Simulation summary

According to r²SCAN, interstitial F at the Al3Sc(111)/Ti(0001) coincidence interface (area per solute 0.87 nm², surface cell ratio 1:4, relative rotation 0°, residual Ti strain -1.6% / -1.6%) (remark: not checked against measurements; an idealized interface, with no sites tried inside the Ti; the conductor would break within itself first) has a free-surface segregation energy from an interstitial site in bulk Al3Sc (negative if bound), solute on the Al3Sc fracture surface of -2.55 eV.
According to r²SCAN, interstitial N at the Al3Sc(111)/Ru(0001) coincidence interface (area per solute 0.87 nm², surface cell ratio 3:13, relative rotation 16.1°, residual Ru strain 2.7% / 2.7%) (remark: not checked against measurements; an idealized interface, with no sites tried inside the Ru; the conductor would break within itself first) has a free-surface segregation energy from an interstitial site in bulk Al3Sc (negative if bound) (solute on the Ru fracture surface) of -0.81 eV.